Simulation summary

Crystal & System & Method & O 2p character of the orbital vacated on vertical ionization [%] & C 2p character of the orbital vacated on vertical ionization [%] & H 1s character of the orbital vacated on vertical ionization [%] & √⟨r²⟩ of the orbital emptied upon vertical ionization [Å] \\
\hline
gaseous Sc(OH)(OEt)2 & name: diethoxo(hydroxo)scandium & ωB97M-V//ωB97X-D3(BJ) & 75 & 14 & 6 & 2.2 \\